DFT results

Compound & Space group & Case & Theory & Remark & Result \\
\hline
rutile (titanium dioxide) & - & ε_[001] = +1.2%, uniaxial & PET-OMAD-S (machine-learned potential) & - & E(ε) − E(0) 1.603 meV atom⁻¹; applied uniaxial stress (σ > 0 for tension) 4.213 GPa \\
LiPt6Pd & P4/mmm & -3% uniaxial strain along [001] & vdW-DF-cx & - & near-Fermi-level density of states (DOS, window half-width ≈ 0.2 eV) 1.055 states/eV per atom \\
hexagonal KSrCO3F & P-6m2 & +2% biaxial strain parallel to (0001) & GGA-PBE & doubtful & hole effective mass (harmonic mean over directions) 2.126 m_e \\
monoclinic GaAl3PAs3 & Cm & ε_[010] = +0.8%, uniaxial & SCAN & - & hole effective mass (harmonic mean over directions) 0.238 m_e \\